Calculated properties

Formula	Symmetry	System	Method	Remark	Result
Cu4O3 (copper oxide)	I4_1/amd, no. 141	carbon substitutional on oxygen (site 1 of 2), 1/12 substitution	GGA-PBEsol	doubtful: it relaxed to a cell whose proportions differ from the given one's by over 8%	density of states within about 0.4 eV of the Fermi level 0.325 states/eV per atom; spin polarisation near the Fermi level 1.80 %; net spin moment of the cell 2.426 μB; largest spin moment on one atom 0.333 μB
Pd-Sn compound Pd5Sn	Cmmm, no. 65	neutral palladium vacancy defect (site 3 of 3), supercell size: 36 atoms	r²SCAN+D3(BJ)-ATM	-	density of states within about 0.4 eV of the Fermi level 0.654 states/eV per atom
Pd4Se3S5	P3m1	-	HSE03	-	density of states within about 0.4 eV of the Fermi level 0.269 states/eV per atom
PtV2Te6 (platinum vanadium telluride)	-	neutral tellurium vacancy defect (next to 1 Pt and 2 V) in a sheet, supercell size: 27 atoms	GGA-PBEsol	-	density of states within about 0.4 eV of the Fermi level 0.619 states/eV per atom; spin polarisation near the Fermi level -6.21 %; largest spin moment on one atom 0.743 μB
ordered Zr0.5Ti0.5Si2	Pmma, no. 51	-	TM	-	density of states within about 0.4 eV of the Fermi level 0.295 states/eV per atom
Heusler Co2MnGa	Fm-3m	Sb substituting for Mn, 1 in 8	GGA-PBEsol	-	density of states within about 0.4 eV of the Fermi level 0.631 states/eV per atom; spin polarisation near the Fermi level 57.10 %; net spin moment of the cell 30.52 μB; largest spin moment on one atom 2.763 μB
güggenite (MgCu2O3)	-	aluminum substitutional on magnesium, 1/8 substitution	HSE06 hybrid DFT	doubtful: the cells may differ in a second way, such as a distortion that only some of them made, so their differences needn't come from the stated change	density of states within about 0.4 eV of the Fermi level 0.229 states/eV per atom
Zr2RhPt3Si4 (zirconium rhodium platinum silicide)	P-4m2, no. 115	tungsten substitutional on zirconium, 1/8 substitution	mBEEF	-	density of states within about 0.4 eV of the Fermi level 0.308 states/eV per atom
Pu-Zn-Ga compound PuZnGa	Imma, no. 74	-	DFT-LDA	-	density of states within about 0.4 eV of the Fermi level 1.667 states/eV per atom; spin polarisation near the Fermi level 71.93 %; largest spin moment on one atom 4.899 μB
Ta-Pb-W compound Ta15PbW16	I4mm, no. 107	-	HSE06 hybrid DFT	-	density of states within about 0.4 eV of the Fermi level 0.572 states/eV per atom
W4Mo3CrC8 (tungsten molybdenum chromium carbide)	Amm2, no. 38	neutral molybdenum vacancy defect (site 3 of 3), supercell size: 32 atoms	BLYP	-	density of states within about 0.4 eV of the Fermi level 0.315 states/eV per atom
Sc3TiN4 (scandium titanium nitride)	Cmmm, no. 65	neutral nitrogen vacancy defect (next to 4 Sc and 2 Ti), supercell size: 32 atoms	EV93	-	density of states within about 0.4 eV of the Fermi level 0.231 states/eV per atom
Sr-Ag-Zn compound Sr3Ag9Zn2	Immm, no. 71	-	GGA-PBEsol	-	density of states within about 0.4 eV of the Fermi level 0.381 states/eV per atom; shear modulus (Hill average) 19.70 GPa; Young's modulus (Hill average) 53.50 GPa; Poisson's ratio (Hill average) 0.358
TiMo3S2Se6	Cm, no. 8	-	rVV10	-	density of states within about 0.4 eV of the Fermi level 0.367 states/eV per atom
B20 PtAl	P213	Au substituting for Pt, 1 in 32	HSE06 hybrid DFT	-	density of states within about 0.4 eV of the Fermi level 0.126 states/eV per atom
HfZr2CrN4 (hafnium zirconium chromium nitride)	I-4m2, no. 119	neutral zirconium on the hafnium site, supercell size: 32 atoms	v2-sregTM	-	density of states within about 0.4 eV of the Fermi level 0.361 states/eV per atom; spin polarisation near the Fermi level 27.63 %; net spin moment of the cell 11.97 μB; largest spin moment on one atom 2.933 μB
NbMn4P2	P42/mnm	(001) surface, 3.6 Å film	r²SCAN+rVV10	-	density of states within about 0.4 eV of the Fermi level 1.122 states/eV per atom
La2Pt4Al3Si (lanthanum platinum aluminum silicide)	P-4m2, no. 115	-	AM05	-	density of states within about 0.4 eV of the Fermi level 0.610 states/eV per atom
TiTa2NbC4 (titanium tantalum niobium carbide)	P4/mmm, no. 123	-	r²SCAN-L	-	density of states within about 0.4 eV of the Fermi level 0.327 states/eV per atom
K2LiHgF6 (potassium lithium mercury fluoride)	Fm-3m, no. 225	-	GGA-PBEsol	-	density of states within about 0.4 eV of the Fermi level 0.447 states/eV per atom; shear modulus (Hill average) 14.09 GPa; Young's modulus (Hill average) 38.32 GPa; elastic constant C11 60.23 GPa; elastic constant C12 38.36 GPa; elastic constant C44 16.69 GPa
Ta-Ni-Cu compound TaNi4Cu	F-43m, no. 216	-	HSE06 hybrid DFT	-	density of states within about 0.4 eV of the Fermi level 0.475 states/eV per atom
Zr5C3Sn2	C2/m, no. 12	sulfur substitutional on carbon (site 2 of 2), 1/9 substitution	BEEF-vdW	-	density of states within about 0.4 eV of the Fermi level 0.388 states/eV per atom
Ti2ZrMoC4 (titanium zirconium molybdenum carbide)	R3m, no. 160	-	OFR2	-	density of states within about 0.4 eV of the Fermi level 0.286 states/eV per atom
La3NiSn	P63/mmc	Pb substituting for Sn, 1 in 6	GGA-PBEsol	doubtful: the cells may differ in a second way, such as a distortion that only some of them made, so their differences needn't come from the stated change	density of states within about 0.4 eV of the Fermi level 1.026 states/eV per atom